DFT results

1. indium gallium oxide (amorphous, 1 In per 1 Ga), metal with a share of the trapped electrons at an O vacancy holding one H (charge -1; with two electrons trapped on metals): HSE06 ΔSCF on r2SCAN geometries (remark: not checked against measurements; a learned potential made the glass; without the cell's charged background, about 0.2 eV higher per unit of positive charge; some sites may ionize in a larger cell; most sites are probably less stable than at charge +1) Ga 2p core-level shift (CLS) averaged over 4 Ga sites and referenced to the mean Ga binding energy in the defect-free film -0.44 eV, min. ΔBE(Ga 2p) (4 Ga sites, vs. mean Ga BE of the defect-free film) -0.49 eV, XPS binding-energy shift of Ga 2p from the gallium average in the defect-free film (highest value among 4 sites where the probed atom is Ga) -0.35 eV, In 3d core-level shift (CLS) averaged over 13 In sites and referenced to the mean In binding energy in the defect-free film -0.56 eV, min. ΔBE(In 3d) (13 In sites, vs. mean In BE of the defect-free film) -1.16 eV, XPS binding-energy shift of In 3d from the indium average in the defect-free film (highest value among 13 sites where the probed atom is In) -0.17 eV
2. indium gallium oxide (amorphous, 1 In per 5 Ga), Ga atom (with a share of the trapped electrons; neighbours O at 1.84, 1.89 and 2.03 Å; nearest metal Ga at 2.57 Å; 1.54 Å from the defect) at an O vacancy (charge 0; the missing O was bonded to 3 Ga; nearest metals Ga at 1.4 Å, Ga at 1.5 Å, Ga at 2.3 Å, Ga at 2.7 Å and Ga at 3.4 Å): r2SCAN ΔSCF (remark: not checked against measurements; a learned potential made the glass; includes a lasting rearrangement of the glass) Ga 2p core-level shift (CLS) from the mean Ga binding energy in the pristine film -0.14 eV
3. amorphous InGaZnO_x (In/Ga/Zn molar ratio 5/1/6), nearest metal to an H on metal at an O vacancy holding one H (charge -1; with two electrons trapped on metals): HSE06 ΔSCF on r2SCAN geometries (remark: not checked against measurements; a learned potential made the glass; without the cell's charged background, about 0.2 eV higher per unit of positive charge; most sites may ionize in a larger cell; some sites aren't minima in HSE06; some sites include a lasting rearrangement of the glass; most sites are probably less stable than at charge +1) Ga 2p core-level shift (CLS) averaged over 4 Ga sites and referenced to the mean Ga binding energy in the defect-free film 0.12 eV, min. ΔBE(Ga 2p) (4 Ga sites, vs. mean Ga BE of the defect-free film) -0.13 eV, XPS binding-energy shift of Ga 2p from the gallium average in the defect-free film (highest value among 4 sites where the probed atom is Ga) 0.56 eV
4. amorphous InGaZnO4 quenched at 270 K/ps, Ga atom (neighbours O at 1.81, 1.87, 1.89 and 1.90 Å; nearest metal Ga at 2.97 Å; 2.11 Å from the defect) at an O vacancy (charge +2; the missing O was bonded to 2 In and 1 Ga; nearest metals Ga at 2.1 Å, In at 2.4 Å, In at 2.8 Å, Ga at 3.5 Å and In at 3.8 Å): LAK ΔSCF on r2SCAN geometries (remark: not checked against measurements; a learned potential made the glass; includes a lasting rearrangement of the glass; without the cell's charged background, about 0.2 eV higher per unit of positive charge) Ga 2p core-level shift (CLS) from the mean Ga binding energy in the pristine film 0.58 eV
5. glassy Ga2O3, Ga atom (with a share of the trapped electrons; neighbours O at 1.88, 1.97 and 1.99 Å; nearest metal Ga at 2.67 Å; 1.55 Å from the defect) at an O vacancy (charge 0; the missing O was bonded to 3 Ga; nearest metals Ga at 1.5 Å, Ga at 1.6 Å, Ga at 2.2 Å, Ga at 3.4 Å and Ga at 3.5 Å): HSE06 ΔSCF on r2SCAN geometries (remark: not checked against measurements; a learned potential made the glass) Ga 2p core-level shift (CLS) from the mean Ga binding energy in the pristine film -0.67 eV
6. Al0.25Ga0.75As grown pseudomorphically on GaAs(001), Ga atom (bonded to 4 As at 2.46 Å; 6.4 Å into the Al0.25Ga0.75As from the interface) in a stack: HSE06 ΔSCF (remark: atoms' shifts narrowly missed their lab check; one small model of the interface; the alloy is an ordered stand-in; includes this model's interface dipole) Ga 2p binding energy shift relative to the average inside the GaAs layer 0.04 eV
7. gallium zinc oxide (amorphous, 1 Ga per 1 Zn), Ga atom (with a share of the trapped electrons; neighbours O at 1.87, 1.90 and 1.94 Å; nearest metal Ga at 2.38 Å; 2.24 Å from the defect) at interstitial H (charge -1; as a hydroxyl; nearest metals Ga at 2.2 Å, Ga at 2.4 Å, Zn at 2.4 Å, Zn at 2.6 Å and Zn at 2.7 Å): LAK ΔSCF on r2SCAN geometries (remark: not checked against measurements; a learned potential made the glass; metals trap two of the electrons, and in HSE06 such forms are almost never as stable as charge +1; includes a lasting rearrangement of the glass; without the cell's charged background, about 0.2 eV higher per unit of positive charge) Ga 2p core-level shift (CLS) from the mean Ga binding energy in the pristine film -0.19 eV
8. amorphous In-Ga-Zn oxide (In:Ga:Zn = 2:1:2), Ga atom (neighbours O at 1.83, 1.86, 1.86 and 1.86 Å; nearest metal Zn at 3.02 Å), defect-free, quenched sample 2: LAK ΔSCF on r2SCAN geometries (remark: not checked against measurements; a learned potential made the glass) Ga 2p core-level shift (CLS) from the mean Ga binding energy in the pristine film -0.01 eV